Calculations on the etch step (*Ge)GeH2Cl + HF(g) + H2O(g) → *GeH + GeH2ClF(g) + H2O(g) (HF breaking the last Ge-Ge back bond, with H2O as the proton's relay) on Ge(111), with one H on each top Ge atom (1.25 nm² cell) with r2SCAN+rVV10 yield a length of the new Ge-H bond in the product of 1.54 Å.